orthorhombic Ag4CuIn(010) in Amm2, orthorhombic, 8.8 Å film | HSE06 | vacuum work function 3.9 eV